Task: estimate the GGA-PBEsol result for neutral antisite zinc on the mercury sublattice (Zn_Hg) (site 1 of 3) in CdHg3ZnSe5 (Imm2) (30-atom cell, μ_i = μ_i(pure element)).
Answer: defect formation enthalpy ΔH_f -0.86 eV

Task: estimate the GGA-PBEsol result for neutral antisite vanadium on the ruthenium sublattice in VRuIr6 (P4/mmm) (32-site supercell).
Answer: D(E) averaged from about 0.4 eV below to about 0.4 eV above E_F 0.881 states/eV per atom

Task: estimate the r²SCAN result for a (10-10)-oriented MgRh2 surface (P6_3/mmc) (slab thickness = 4.4 Å).
Answer: mean distance to the closest neighbouring atom 2.580 angstrom, extent of the slab's atomic coordinates along the surface normal 3.022 angstrom and minimum nearest-neighbour distance 2.394 angstrom

Task: estimate the SOGGA result for MnAuCuAl (F-43m).
Answer: net magnetic moment μ 0.91 μB per atom

Q: What does HSE give for a (11-20)-oriented SnGe4SSe4 surface (R3m) (slab thickness = 5.9 Å)?
A: The specific surface energy is 0.30 J m-2.

Task: estimate the HSE result for LaPt2Zn3 (P6/mmm).
Answer: D(E) averaged from about 0.4 eV below to about 0.4 eV above E_F 0.366 states/eV per atom

Q: What does r²SCAN give for iron at the vanadium position (Fe_V) in Sr3HfV2O9 (P-3m1) (1 in every 4 substituted)?
A: The D(E) averaged from about 0.4 eV below to about 0.4 eV above E_F is 0.190 states/eV per atom.

Task: estimate the GGA-PBEsol result for titanium at the chromium position (Ti_Cr) (site 2 of 5) in Nb3Cr5N4 (P4mm) (1 in every 20 substituted) (remark: doubtful).
Answer: substitutional energy -0.36 eV